Calculated properties

Crystal & Space group & Case & Method & Remark & Result \\
\hline
cyclo[C(CH)CCHCHCH] adsorbed on Si-terminated IrSi(011) (axes b < a < c) & - & - & rev-vdW-DF2 & - & shortest adsorbate-to-substrate C–Si bond distance 1.85 angstrom; shortest adsorbate-to-substrate C–Ir bond distance 2.21 angstrom; longest C-C bond length in the adsorbate 1.48 angstrom \\
fluorite-type cobalt disilicide & Fm-3m & phosphorus-on-silicon substitution (P$_{\mathrm{Si}}$) & GGA-PBEsol & not checked against measurements & relaxation volume ΔV$_{rel}$ -1.2 Å^3; slope of the defect formation energy versus biaxial strain in the (001) plane (tensile positive) 11 meV/%; formation energy change per unit tensile strain under [100] uniaxial stress 3 meV/% \\
w-aluminium nitride & - & vacancy–germanium complex (V$_{\mathrm{N}}$–Ge$_{\mathrm{Al}}$), ground-state configuration in each charge state & HSE & not checked against measurements & formation energy relative to the unstrained crystal at -1.5% hydrostatic volume strain, charge +1, Fermi energy at the valence band edge 14 meV; formation energy relative to the unstrained crystal at +1.5% hydrostatic volume strain, charge +1, Fermi energy at the valence band edge -23 meV; ΔE$_{form}$ (-2% biaxial strain, (001) plane, q = +1, E$_F$ at VBM) -174 meV; ΔE$_{form}$ (+2% biaxial strain, (001) plane, q = +1, E$_F$ at VBM) 76 meV; formation energy at -1% strain under [100] uniaxial stress relative to the unstrained crystal, charge state +1, energetically most favourable orientation, Fermi level at the valence band maximum -73 meV; formation energy at +1% strain under [100] uniaxial stress relative to the unstrained crystal, charge state +1, energetically most favourable orientation, Fermi level at the valence band maximum -6 meV \\
amorphous InGaZnO4 (cooled at 270 K/ps) & - & O atom (bonded to 3 In and 1 Zn; 3.82 Å from the defect) at interstitial H (charge +1; as a hydroxyl; nearest metals Ga at 2.4 Å, Zn at 2.5 Å, Zn at 2.6 Å, In at 2.9 Å and Zn at 2.9 Å) & r²SCAN & such values missed their lab check; a learned potential made the glass; includes a lasting rearrangement of the glass & ¹⁷O quadrupolar coupling constant C_Q 1.76 MHz; asymmetry η$_Q$ of the quadrupole coupling tensor 0.71 \\
NH adsorbed on the bare (0001) facet of Ru & - & associative (non-dissociative) adsorption at 0.99 nm⁻² & RPBE & the same calculation in r2SCAN+rVV10 missed its lab check & ΔE$_{ads}$ (negative means binding) -4.71 eV \\
pentatungsten trisilicide (W$_5$Si$_3$) & I4/mcm & O substituting for Si in an off-center position, Si on Wyckoff site 8h & PBEsol + defect scattering theory & not checked against measurements; spin-orbit coupling would change it; another form has nearly the same energy & Δρ$_0$,avg/c in the dilute limit 37.9 μΩ cm per at.% \\
copper (Cu) & Fm-3m & substitutional-interstitial Mn-N pair (Mn on the Cu site), 3.09 Å pair in a 108-site cell, 3 host atoms common to both first shells, N–Cu coordination number 6 & r²SCAN & - & relaxation volume change ΔV$_{rel}$ on pairing -0.2 Å^3; max. displacement of a matrix atom 0.15 angstrom; Bader charge on Mn 0.74 e; closest Mn-Cu contact 2.54 angstrom; displacement of Mn from the ideal lattice site 0.03 angstrom; Bader charge on N -1.21 e \\
amorphous In-Zn-O with In:Zn = 1:1 & - & O atom (bonded to 2 In and 1 Zn; 3.60 Å from the defect) at an O vacancy (charge 0; the missing O was bonded to 3 In; nearest metals In at 1.8 Å, In at 1.9 Å, In at 2.7 Å, Zn at 3.0 Å and Zn at 3.3 Å) & LAK on r2SCAN geometries & such values missed their lab check; a learned potential made the glass & ¹⁷O quadrupolar coupling constant C_Q 4.08 MHz \\